Simulation summary

Q: What does HSE06+D3(BJ) give for N substituting for Se (site 4 of 4) in Zr3S2Se4 in P3m1 (1 in 16) (remark: doubtful: it includes the strain energy of another functional's geometry)?
A: The energy of substitution is 1.77 eV.